HfZrCN (P3m1) (+2.4% [1-100] uniaxial strain) was studied in PW91, where its DOS within ~0.2 eV of E_F equals 0.326 states/eV per atom and its ⟨v_F⟩ equals 4.963 10⁵ m/s.

Within PBEsol, NbWCo6 (P-6m2) ((0001) biaxial strain, ε = -2.4%) is found to have a DOS within ~0.2 eV of E_F of 0.946 states/eV per atom, a strain-induced change in total energy of 26.20 meV per atom and an average in-plane stress (tensile positive) of -15.88 GPa.

B2 cobalt monosilicide was studied in WC, where its DOS within ~0.2 eV of E_F equals 0.902 states/eV per atom, its spin polarization around the Fermi energy equals -51.97 %, its largest local spin magnetic moment μ_spin equals 0.466 Bohr magnetons and its energy difference ΔE with respect to the P213 phase equals 211.5 meV per atom.

InGaNSb (R3m) was studied in PBEsol, where its DOS within ~0.2 eV of E_F equals 0.215 states/eV per atom.